DFT results

H2O adsorbed on Ru(10-11) was studied in detailed balance with unit sticking on r2SCAN+rVV10//rev-vdW-DF2 (remark: the same calculation in rev-vdW-DF2 missed its lab check on binding energies), where its log10 of the desorption rate constant in s⁻¹ at 200 °C equals 7.3, its log10 of the desorption rate constant in s⁻¹ at 300 °C equals 8.5 and its log10 of the desorption rate constant in s⁻¹ at 400 °C equals 9.4.
CH3I on the Si-terminated (111) surface of CoSi2 was studied in detailed balance with unit sticking on r2SCAN+rVV10//rev-vdW-DF2 (remark: the same calculation in rev-vdW-DF2 missed its lab check on binding energies), where its log10 of the desorption rate constant in s⁻¹ at 200 °C equals 8.7, its log10 of the desorption rate constant in s⁻¹ at 300 °C equals 9.8 and its log10 of the desorption rate constant in s⁻¹ at 400 °C equals 10.5.
Within detailed balance with unit sticking on optB88-vdW//rev-vdW-DF2, HCHO adsorbed on the Hf/N termination of HfN(100) (remark: the same calculation in rev-vdW-DF2 missed its lab check on binding energies; the program warned about an electronic state) is found to have a log10 of the desorption rate constant in s⁻¹ at 200 °C of -9.5, a log10 of the desorption rate constant in s⁻¹ at 300 °C of -4.9 and a log10 of the desorption rate constant in s⁻¹ at 400 °C of -1.7.
SiClI3 on δ-Ni2Si(100), Ni-terminated, in the b < a < c axis setting was studied in detailed balance with unit sticking on RPBE//rev-vdW-DF2 (remark: the same calculation in rev-vdW-DF2 missed its lab check on binding energies; some starts fell apart, so it may be short-lived), where its log10 of the desorption rate constant in s⁻¹ at 200 °C equals 12.4, its log10 of the desorption rate constant in s⁻¹ at 300 °C equals 13.2 and its log10 of the desorption rate constant in s⁻¹ at 400 °C equals 13.7.
Within detailed balance with unit sticking on rev-vdW-DF2, adsorbed atomic Br on Si-terminated Mo3Si(110) (remark: this method missed its lab check on binding energies) is found to have a log10 of the desorption rate constant in s⁻¹ at 200 °C of -17.0, a log10 of the desorption rate constant in s⁻¹ at 300 °C of -11.6 and a log10 of the desorption rate constant in s⁻¹ at 400 °C of -7.8.
C6H6 on Ru/Si-terminated RuSi(110) (CsCl prototype) was studied in detailed balance with unit sticking on rev-vdW-DF2 (remark: this method missed its lab check on binding energies), where its log10 of the desorption rate constant in s⁻¹ at 200 °C equals 9.3, its log10 of the desorption rate constant in s⁻¹ at 300 °C equals 10.6 and its log10 of the desorption rate constant in s⁻¹ at 400 °C equals 11.4.
Within detailed balance with unit sticking on rev-vdW-DF2, CH2CCH2 adsorbed on the Mo (111) facet (remark: this method missed its lab check on binding energies) is found to have a log10 of the desorption rate constant in s⁻¹ at 200 °C of -10.4, a log10 of the desorption rate constant in s⁻¹ at 300 °C of -5.6 and a log10 of the desorption rate constant in s⁻¹ at 400 °C of -2.2.
Within detailed balance with unit sticking on RPBE//rev-vdW-DF2, CuI adsorbed on Cu(111) (remark: the same calculation in rev-vdW-DF2 missed its lab check on binding energies) is found to have a log10 of the desorption rate constant in s⁻¹ at 200 °C of -1.8, a log10 of the desorption rate constant in s⁻¹ at 300 °C of 1.2 and a log10 of the desorption rate constant in s⁻¹ at 400 °C of 3.3.
an Al(C2H5)Br2 adsorbate on γ-phase TiAl(110) with Al termination was studied in detailed balance with unit sticking on rev-vdW-DF2 (remark: this method missed its lab check on binding energies), where its log10 of the desorption rate constant in s⁻¹ at 200 °C equals -1.5, its log10 of the desorption rate constant in s⁻¹ at 300 °C equals 1.8 and its log10 of the desorption rate constant in s⁻¹ at 400 °C equals 4.1.
Within detailed balance with unit sticking on r2SCAN+rVV10//rev-vdW-DF2, SiI3OCH3 on the Si-terminated (10-12) surface of TaSi2 (remark: the same calculation in rev-vdW-DF2 missed its lab check on binding energies) is found to have a log10 of the desorption rate constant in s⁻¹ at 200 °C of 11.3, a log10 of the desorption rate constant in s⁻¹ at 300 °C of 12.4 and a log10 of the desorption rate constant in s⁻¹ at 400 °C of 13.2.
Within detailed balance with unit sticking on rev-vdW-DF2, RhCl(PF3)2 adsorbate on Si-terminated RhSi(011) with the MnP structure (lattice axes b < a < c) (remark: this method missed its lab check on binding energies) is found to have a log10 of the desorption rate constant in s⁻¹ at 200 °C of -22.0, a log10 of the desorption rate constant in s⁻¹ at 300 °C of -15.1 and a log10 of the desorption rate constant in s⁻¹ at 400 °C of -10.3.
Within detailed balance with unit sticking on optB88-vdW//rev-vdW-DF2, SiI3N(C(CH3)(NCH3))(CH3) on Co/Si-terminated CoSi(100) (remark: the same calculation in rev-vdW-DF2 missed its lab check on binding energies; a lower, chelated state may have been missed; some starts fell apart, so it may be short-lived) is found to have a log10 of the desorption rate constant in s⁻¹ at 200 °C of 0.3, a log10 of the desorption rate constant in s⁻¹ at 300 °C of 4.0 and a log10 of the desorption rate constant in s⁻¹ at 400 °C of 6.5.
SiCl2 adsorbed on the W (110) facet was studied in detailed balance with unit sticking on r2SCAN+rVV10//rev-vdW-DF2 (remark: the same calculation in rev-vdW-DF2 missed its lab check on binding energies; some starts fell apart, so it may be short-lived), where its log10 of the desorption rate constant in s⁻¹ at 200 °C equals -20.3, its log10 of the desorption rate constant in s⁻¹ at 300 °C equals -13.9 and its log10 of the desorption rate constant in s⁻¹ at 400 °C equals -9.3.
Al(CH3CH(CH2)CH3)2(acac)* on Al–Sc-terminated Al3Sc(111) (acac: acetylacetonate) was studied in detailed balance with unit sticking on r2SCAN+rVV10//rev-vdW-DF2 (remark: the same calculation in rev-vdW-DF2 missed its lab check on binding energies), where its log10 of the desorption rate constant in s⁻¹ at 200 °C equals 2.6, its log10 of the desorption rate constant in s⁻¹ at 300 °C equals 5.7 and its log10 of the desorption rate constant in s⁻¹ at 400 °C equals 7.9.
CH3CCH adsorbed on the Ni (111) facet was studied in detailed balance with unit sticking on optB88-vdW//rev-vdW-DF2 (remark: the same calculation in rev-vdW-DF2 missed its lab check on binding energies), where its log10 of the desorption rate constant in s⁻¹ at 200 °C equals -9.5, its log10 of the desorption rate constant in s⁻¹ at 300 °C equals -4.9 and its log10 of the desorption rate constant in s⁻¹ at 400 °C equals -1.6.
SiI3CH2CHCH2 on the Ni/Si-terminated NiSi(010) surface (b < a < c setting) was studied in detailed balance with unit sticking on rev-vdW-DF2 (remark: this method missed its lab check on binding energies), where its log10 of the desorption rate constant in s⁻¹ at 200 °C equals -4.4, its log10 of the desorption rate constant in s⁻¹ at 300 °C equals -0.1 and its log10 of the desorption rate constant in s⁻¹ at 400 °C equals 2.9.
Within detailed balance with unit sticking on rev-vdW-DF2, CH4 on the Si-terminated IrSi(011) surface (axes b < a < c) (remark: this method missed its lab check on binding energies) is found to have a log10 of the desorption rate constant in s⁻¹ at 200 °C of 11.2, a log10 of the desorption rate constant in s⁻¹ at 300 °C of 11.3 and a log10 of the desorption rate constant in s⁻¹ at 400 °C of 11.3.
Within detailed balance with unit sticking on optB88-vdW//rev-vdW-DF2, adsorbed CH3CHCH2 on Al-terminated θ-CuAl2(001) (remark: the same calculation in rev-vdW-DF2 missed its lab check on binding energies) is found to have a log10 of the desorption rate constant in s⁻¹ at 200 °C of 5.7, a log10 of the desorption rate constant in s⁻¹ at 300 °C of 7.7 and a log10 of the desorption rate constant in s⁻¹ at 400 °C of 9.1.
ZrI3 adsorbed on Si-terminated ZrSi2(021) (axes c < a < b) was studied in detailed balance with unit sticking on optB88-vdW//rev-vdW-DF2 (remark: the same calculation in rev-vdW-DF2 missed its lab check on binding energies), where its log10 of the desorption rate constant in s⁻¹ at 200 °C equals -22.7, its log10 of the desorption rate constant in s⁻¹ at 300 °C equals -15.6 and its log10 of the desorption rate constant in s⁻¹ at 400 °C equals -10.7.
Within detailed balance with unit sticking on optB88-vdW//rev-vdW-DF2, Al(CH3)2Cp adsorbed on Al/Ni-terminated NiAl(110) (remark: the same calculation in rev-vdW-DF2 missed its lab check on binding energies) is found to have a log10 of the desorption rate constant in s⁻¹ at 200 °C of 7.6, a log10 of the desorption rate constant in s⁻¹ at 300 °C of 9.6 and a log10 of the desorption rate constant in s⁻¹ at 400 °C of 11.0.
Within detailed balance with unit sticking on rev-vdW-DF2, CF3C(O)CCOH adsorbed on the Ir (211) facet (remark: this method missed its lab check on binding energies) is found to have a log10 of the desorption rate constant in s⁻¹ at 200 °C of -25.8, a log10 of the desorption rate constant in s⁻¹ at 300 °C of -17.8 and a log10 of the desorption rate constant in s⁻¹ at 400 °C of -12.2.
Within detailed balance with unit sticking on rev-vdW-DF2, Ti(N(CH3)2)3Cp adsorbed on Al-terminated Al3Ti(110) (remark: this method missed its lab check on binding energies) is found to have a log10 of the desorption rate constant in s⁻¹ at 200 °C of 9.5, a log10 of the desorption rate constant in s⁻¹ at 300 °C of 11.3 and a log10 of the desorption rate constant in s⁻¹ at 400 °C of 12.6.
adsorbed atomic I on Si-terminated NbSi2(10-12) was studied in detailed balance with unit sticking on RPBE//rev-vdW-DF2 (remark: the same calculation in rev-vdW-DF2 missed its lab check on binding energies), where its log10 of the desorption rate constant in s⁻¹ at 200 °C equals -9.5, its log10 of the desorption rate constant in s⁻¹ at 300 °C equals -5.4 and its log10 of the desorption rate constant in s⁻¹ at 400 °C equals -2.5.
Within detailed balance with unit sticking on r2SCAN+rVV10//rev-vdW-DF2, RuF4 on the Al-terminated (100) surface of RuAl (remark: the same calculation in rev-vdW-DF2 missed its lab check on binding energies) is found to have a log10 of the desorption rate constant in s⁻¹ at 200 °C of -70.6, a log10 of the desorption rate constant in s⁻¹ at 300 °C of -55.0 and a log10 of the desorption rate constant in s⁻¹ at 400 °C of -44.1.